Compound, Symmetry, System, Theory, Result
thortveitite-type Ca2As2O7, -, "Sn_As defect, 1-in-6 replacement", hybrid DFT (HSE06), a 6.956 Å; b 9.558 Å; cell length c 5.023 Å; mean dopant–neighbour distance over the 4 closest atoms 1.956 Å; relative variation of the volume per atom 2.679 %
chalcostibite CuSbS2, -, "Mn_Sb defect, 1-in-8 replacement", DFT (r2SCAN), a 6.109 Å; b 3.770 Å; cell length c 14.31 Å; mean dopant–neighbour distance over the 3 closest atoms 2.425 Å; relative variation of the volume per atom -1.896 %
AlCuSeTe, Cc, "Sb_Te defect, 1-in-8 replacement", DFT (r2SCAN), a 8.201 Å; b 8.242 Å; cell length c 7.020 Å; mean dopant–neighbour distance over the 4 closest atoms 2.568 Å; relative variation of the volume per atom 0.086 %
In4NP3, Amm2, "As_N defect, 1-in-4 replacement", DFT (r2SCAN), a 4.062 Å; b 8.152 Å; cell length c 11.46 Å; mean dopant–neighbour distance over the 4 closest atoms 2.660 Å; relative variation of the volume per atom 3.306 %